DFT results

DFT-r2SCAN predicts that Mg at the Σ9 (221)[1-10] symmetric tilt grain boundary in fcc Rh (substituting on the most open Rh site, one solute atom per 0.87 nm²) (remark: this method missed its lab check) has a segregation energy from a substitutional site in bulk Rh (negative if bound) of -0.11 eV.